First-principles data

3C-silicon carbide (F-43m, No. 216), defect pair of B on the C site and B on the Si site, most stable geometry for each charge state
functional: r²SCAN
remark: not checked against measurements
lowest principal value of the force dipole tensor at defect charge q = 0 (positive when it dilates the crystal): -0.3 eV
P2 (q = 0), elastic dipole tensor eigenvalue with P1 ≤ P2 ≤ P3 (positive for expansion): 0.3 eV
largest eigenvalue of the defect force-dipole tensor at charge 0 (positive when the defect expands the lattice): 0.3 eV

monoclinic hafnium oxide, Al interstitial, lowest-energy state along the hop path
functional: HSE
remark: not checked against measurements
lowest principal value of the elastic dipole tensor for q = +3, EF = E_VBM (positive = expansive): -1.8 eV
intermediate principal value of the elastic dipole tensor (positive = expansive) for charge state +3, Fermi level at the VBM: 10.8 eV
largest principal value of the elastic dipole tensor in charge state +3 with the Fermi level at the VBM (positive for lattice expansion): 20.5 eV

wurtzite aluminum nitride (P63mc, No. 186), defect pair of C on the N site and Ge on the Al site, most stable geometry for each charge state
functional: DD-r2SCAN
remark: not checked against measurements
lowest principal value of the force dipole tensor at defect charge q = 0 (positive when it dilates the crystal): 5.1 eV
P2 (q = 0), elastic dipole tensor eigenvalue with P1 ≤ P2 ≤ P3 (positive for expansion): 5.4 eV
largest eigenvalue of the defect force-dipole tensor at charge 0 (positive when the defect expands the lattice): 6.1 eV

diamond cubic Si (Fd-3m), Al on Si's site next to C on Si's site, in its lowest form at each charge
functional: HSE
lowest principal value of the elastic dipole tensor for q = -1, EF = E_VBM (positive = expansive): -13.0 eV
intermediate principal value of the elastic dipole tensor (positive = expansive) for charge state -1, Fermi level at the VBM: -13.0 eV
largest principal value of the elastic dipole tensor in charge state -1 with the Fermi level at the VBM (positive for lattice expansion): -11.8 eV